We ran HSE06 on cubic Zn<sub>2</sub>AgHf (Fm-3m) and found that its electronic density of states near the Fermi level (within about 0.2 eV) is 0.409 states/eV per atom, its Fermi-surface average of v<sub>F</sub> is 5.833 10⁵ m/s, its G<sub>VRH</sub> is 39.82 GPa, its VRH-averaged elastic modulus E is 106.3 GPa, its single-crystal elastic constant C11 is 135.3 GPa and its single-crystal elastic constant C12 is 92.61 GPa. We ran HSE06 on tetragonal InPt<sub>3</sub> (I4/mmm) ([110] axis strained uniaxially by +0.8%) and found that its electronic density of states near the Fermi level (within about 0.2 eV) is 0.554 states/eV per atom, its Fermi-surface average of v<sub>F</sub> is 5.057 10⁵ m/s, its E<sub>strained</sub> − E<sub>unstrained</sub> is 0.371 meV per atom and its uniaxial stress σ (positive in tension) is 0.674 GPa. When MnNi3Pd (I4mm) is calculated with r2SCAN, the electronic density of states near the Fermi level (within about 0.2 eV) is 0.670 states/eV per atom, the spin polarisation in the vicinity of the Fermi level is -59.30 % and the largest local spin magnetic moment μ<sub>spin</sub> is 3.771 μ_B. When ZrPdAuPb (F-43m) is calculated with PBEsol, the electronic density of states near the Fermi level (within about 0.2 eV) is 0.417 states/eV per atom and the Fermi-surface average of v<sub>F</sub> is 6.592 10⁵ m/s. When PtCuAl (Imma) (at 10 GPa) is calculated with r2SCAN, the electronic density of states near the Fermi level (within about 0.2 eV) is 0.351 states/eV per atom. We ran HSE06 on orthorhombic TaV<sub>2</sub>Ge<sub>6</sub> (C222) (at the lattice parameters of Hf<sub>2</sub>TaGe<sub>6</sub>) and found that its electronic density of states near the Fermi level (within about 0.2 eV) is 0.405 states/eV per atom. When trigonal Cu<sub>2</sub>YBaSi<sub>2</sub> (P-3m1) (at the lattice parameters of BaYCu<sub>2</sub>Ge<sub>2</sub>) is calculated with MS-B86bl, the electronic density of states near the Fermi level (within about 0.2 eV) is 0.417 states/eV per atom. When cubic ordered Ta<sub>0.25</sub>Nb<sub>0.75</sub>B (Pm-3m) ([110] axis strained uniaxially by +1.6%) is calculated with HSE06, the electronic density of states near the Fermi level (within about 0.2 eV) is 0.142 states/eV per atom, the E<sub>strained</sub> − E<sub>unstrained</sub> is 3.491 meV per atom and the uniaxial stress σ (positive in tension) is 5.782 GPa. When tetragonal AlFe<sub>7</sub> (I4/mmm) is calculated with WC, the electronic density of states near the Fermi level (within about 0.2 eV) is 1.037 states/eV per atom, the spin polarisation in the vicinity of the Fermi level is 4.45 % and the largest local spin magnetic moment μ<sub>spin</sub> is 2.282 μ_B. When orthorhombic Cu<sub>3</sub>PdSr<sub>4</sub> (Pmm2) is calculated with BEEF-vdW, the electronic density of states near the Fermi level (within about 0.2 eV) is 0.502 states/eV per atom. When orthorhombic ordered Zn<sub>0.5</sub>Hg<sub>0.5</sub>S<sub>0.75</sub>Te<sub>0.25</sub> (Pmmm) is calculated with LDA, the electronic density of states near the Fermi level (within about 0.2 eV) is 0.294 states/eV per atom. When Y3Zn2Ga (P-3m1) is calculated with r2SCAN+SOC, the electronic density of states near the Fermi level (within about 0.2 eV) is 0.729 states/eV per atom. We ran PBEsol on orthorhombic Ti<sub>4</sub>Si<sub>3</sub>O (Cmmm) and found that its electronic density of states near the Fermi level (within about 0.2 eV) is 0.651 states/eV per atom. We ran LDA on EuAu (Cmcm) (remark: doubtful: the average over energy may be far from the value at the Fermi level itself, and can even change the other way) and found that its electronic density of states near the Fermi level (within about 0.2 eV) is 2.013 states/eV per atom. When Zr8OsRu (P-1) (+1.6% uniaxial strain along [001]) is calculated with r2SCAN+SOC, the electronic density of states near the Fermi level (within about 0.2 eV) is 1.083 states/eV per atom. We ran r2SCAN on cubic SnCuAu<sub>2</sub> (Fm-3m) (pressurized to 2 GPa) and found that its electronic density of states near the Fermi level (within about 0.2 eV) is 0.257 states/eV per atom and its Fermi-surface average of v<sub>F</sub> is 9.858 10⁵ m/s.